* orthorhombic Sr3Hf2O7 (space group No. 63): r2SCAN with the gap of HSE06, with independent particles maximum principal long-wavelength index of refraction 1.93, WDD single-effective-oscillator energy Eo 10.3 eV
* rhombohedral Mg3MoO6 (space group No. 146): r2SCAN with the gap of HSE06, with independent particles maximum principal long-wavelength index of refraction 2.12, WDD single-effective-oscillator energy Eo 6.9 eV
* Zn4TeSe2S (space group I-42m), gap: G0W0: r2SCAN+rVV10 with the gap of G0W0 from r2SCAN, with independent particles maximum principal long-wavelength index of refraction 2.46, WDD single-effective-oscillator energy Eo 6.2 eV
* tetragonal In2GeS (space group No. 122): r2SCAN with the gap of HSE06, with independent particles maximum principal long-wavelength index of refraction 3.49, WDD single-effective-oscillator energy Eo 2.2 eV
* cubic MgS (space group No. 216): r2SCAN with the gap of HSE06, with independent particles maximum principal long-wavelength index of refraction 1.97, WDD single-effective-oscillator energy Eo 7.9 eV
* orthorhombic Pb5ZrTi4O15 (space group No. 35): r2SCAN with the gap of HSE06, with independent particles maximum principal long-wavelength index of refraction 2.33, WDD single-effective-oscillator energy Eo 7.8 eV
* trigonal SrSi4O9 (space group No. 150): r2SCAN with the gap of HSE06, with independent particles maximum principal long-wavelength index of refraction 1.65, WDD single-effective-oscillator energy Eo 14.2 eV
* geikielite (MgTiO3) (space group R-3): r2SCAN with the gap of HSE06, with independent particles maximum principal long-wavelength index of refraction 2.10, WDD single-effective-oscillator energy Eo 8.4 eV
* LiNbO3-type LiTaO3: r2SCAN with the gap of HSE06, with independent particles maximum principal long-wavelength index of refraction 2.09, WDD single-effective-oscillator energy Eo 8.8 eV